Calculated properties

[DD-PBE0 on HSE06 geometries] baddeleyite-type HfO2, Ca_Hf–Va_O complex, charge +1, spin 1/2, on the O site with 3 Hf at a mean 2.08 Å, about C1 symmetry, nucleus: O with 4 Hf at 2.14 to 2.24 Å, 2.71 Å from the atom with the most spin (remark: this charge is never the stable one): isotropic part of the ¹⁷O hyperfine tensor = -4.05 MHz, anisotropic ¹⁷O hyperfine coupling constant b (A∥ = a + 2b) = -4.03 MHz, nuclear quadrupole coupling constant of ¹⁷O = -0.82 MHz, net unpaired spin inside the atomic Voronoi polyhedron = 0.020 electrons